DFT results

formula & space group & system & theory & result \\
\hline
B2 Nb1 O6 Rb1 & R-3 & - & evGW0@r2SCAN & calculated band gap 4.6 eV \\
C3 Ge2 Si3 & P3m1 & - & MS-PBEl & density of states within about 0.2 eV of the Fermi level 0.222 states/eV per atom \\
Ga1 Nb1 Ru3 Ti1 & Amm2 & -1.5% uniaxial strain along [001] & PET-OMat-S (machine-learned potential) & lowest optical phonon at the zone centre (negative if imaginary) 124.1 cm⁻¹ \\
In4 Lu1 S8 Sc1 & C2/m & - & HSE06 & density of states within about 0.4 eV of the Fermi level 0.330 states/eV per atom \\
Al2 K2 P2 S1 & C2/m & - & r2SCAN & formation energy -1.0 eV per atom \\
NiIn2 & Fm-3m & - & SevenNet-0 (machine-learned potential) & bulk modulus 74 GPa \\
Ga3 In2 P4 Sb1 & R3m & - & PBE0 & volume 24 Å³ per atom \\
C2 Nb1 Si1 Ti2 & P-6m2 & - & HSE06 & volume 12 Å³ per atom \\